Simulation summary

Within r2SCAN, a Zn atom (bonded to 5 O; to 4 O without the defect; 3.93 Å from the defect) at interstitial H (charge +1; as a hydroxyl; nearest metals Zn at 2.5 Å, In at 2.6 Å, In at 2.6 Å, In at 2.7 Å and Ga at 2.9 Å) in amorphous InGaZnO4 of low density (5.53 g/cm³) (remark: not checked against measurements; a learned potential made the glass; without the cell's charged background, about 0.2 eV higher per unit of positive charge; with the core hole its sign may differ) is found to have a Zn 1s binding energy shift in the initial-state approximation, relative to the Zn mean in the pristine film of 0.06 eV and an initial-state Zn 1s core-level binding energy shift relative to the same atom in the defect-free structure of -0.09 eV.